First-principles data

A Zn atom (bonded to 4 O; 3.02 Å from the defect) at interstitial H (charge -1; as H on metal; nearest metals Ga at 1.6 Å, Zn at 2.0 Å, Ga at 2.7 Å, Ga at 2.8 Å and Zn at 3.0 Å) in a-InGaZnO4 (cooling rate 3 K/ps) was studied in LAK on r2SCAN geometries (remark: such values missed their lab check; a learned potential made the glass; usually not the lowest form at this charge), where its C_Q (e²qQ/h) of ⁶⁷Zn equals -25.2 MHz.